Computed values

crystal  symmetry  method  remark  heat of formation [eV per atom]
CuAl₂Se₄  #121  HSE06  doubtful: it includes the strain energy of another functional's geometry  -0.7